amorphous mixed oxide of indium, gallium and zinc in the atomic proportions 1:3:6, Zn atom (bonded to 3 O; to 4 O without the defect; 2.36 Å from the defect) at an O vacancy holding one H (charge -1; as H on metal; the missing O was bonded to 1 In, 1 Ga and 1 Zn; nearest metals Ga at 2.1 Å, Zn at 2.3 Å, Zn at 3.1 Å, In at 3.4 Å and Zn at 3.5 Å) by r2SCAN meta-GGA (remark: not checked against measurements; a learned potential made the glass; it may ionize in a larger cell; metals trap two of the electrons, and in HSE06 such forms are almost never as stable as charge +1; without the cell's charged background, about 0.2 eV higher per unit of positive charge; with the core hole its sign may differ) → initial-state zinc 1s core-electron binding energy minus its mean value in the film without defects 0.77 eV, Zn 1s binding energy shift without final-state effects, relative to the same atom in the absence of the defect 0.67 eV
AlMe2(OiPr) adsorbed on hydroxylated monoclinic ZrO2(-111), with 4.5 bridging OH per nm², coverage 0.75 × 10¹⁴ cm⁻², molecular state by ωB97M-V//r²SCAN+rVV10 (remark: not checked against measurements; counts from the monomer, though the vapour can be largely dimers; a bond of the surface opens) → adsorption energy E_ads (negative = exothermic) -3.22 eV
InGaZnO4 in the amorphous state, O atom (bonded to 3 In and 1 Zn; 3.90 Å from the defect) at an O vacancy holding two H (charge 0; as two H on metals; the missing O was bonded to 1 Ga and 2 Zn; nearest metals Zn at 1.5 Å, Zn at 2.7 Å, Zn at 2.8 Å, Zn at 3.5 Å and Ga at 3.5 Å) by HSE06 on r²SCAN geometries (remark: such values missed their lab check; a learned potential made the glass; the structure isn't a minimum in HSE06; includes a lasting rearrangement of the glass) → ¹⁷O quadrupolar coupling constant C_Q 2.27 MHz
TiN (Fm-3m), under a constant hydrostatic pressure of 4 GPa, in tension along [111], other stresses relaxed, stress and strain counted from the hydrostatic state by r2SCAN meta-GGA → transverse strain ε_⊥ orthogonal to [1-10] and the load under an applied tensile strain of 15% -2.8 %
Si(111):H (1 H per top Si), etch step (*Si)SiH2Cl + HF(g) + H2O(g) → *SiH + H2O(g) + SiH2ClF(g) (HF breaking the last Si-Si back bond, with H2O as the proton's relay), 1.15 nm² surface cell by HSE06-D3(BJ)//r²SCAN+rVV10 with a ωB97M-V cluster correction (remark: not checked against measurements) → co-adsorption energy of the two reactant molecules (negative if bound) -0.65 eV, reaction energy from separated reactants to separated products -1.04 eV, energy change on forming the adsorbed products from the separated reactants -1.52 eV, total desorption energy of the two gaseous products 0.48 eV
amorphous Si2N2O, reaction Si-O + NH3 → Si-NH2 + H-O of one molecule with one Si-O bond, mean over 3 typical bonds by PBE0-D3(BJ) on r²SCAN+rVV10 geometries (remark: the same calculation in r2SCAN+rVV10 missed its lab check on reaction energies; a learned potential made the glass; at some sites the attacked bond doesn't fully break) → ΔE_r with respect to the isolated gas molecule and the empty glass host (exothermic if < 0) 1.35 eV
clean Mo(110), N atom (bonded to 2 C and Zr, and to Mo of the surface; one of 3 alike) of intact adsorbed Zr(NMe2)4, 0.89 nm⁻² coverage by r²SCAN ΔSCF on r²SCAN+rVV10 geometries (remark: its lab check passed, but had no case like this) → N 1s core-level binding energy relative to E_F (calibrated against one experimental peak) 398.65 eV
clean (-111) face of HfO2 in the monoclinic phase, surface O atom (bonded to 3 Hf, and to Mo of the adsorbate; 0.3 Å below the adsorbate-free surface's top heavy atom) beside intact adsorbed MoF6, 0.76 nm⁻² coverage by PBEsol ΔSCF on r²SCAN+rVV10 geometries (remark: its lab check passed, but had no case like this; at best metastable, as a reacted form is lower; less sure, as electrons probably drifted into a level that the hole pulls down) → oxygen 1s ionisation energy referred to the adsorbate-free surface's vacuum level after calibration against a single measured line 537.27 eV, O 1s binding energy shift relative to the substrate peak 1.62 eV